{"compound": "wurtzite magnesium sulfide", "space_group": "P63mc", "system": "starting prototype: wurtzite", "method": "PBE", "remark": "doubtful: it includes the strain energy of another functional's geometry", "energy relative to the P63mc phase [meV per atom]": -6.71}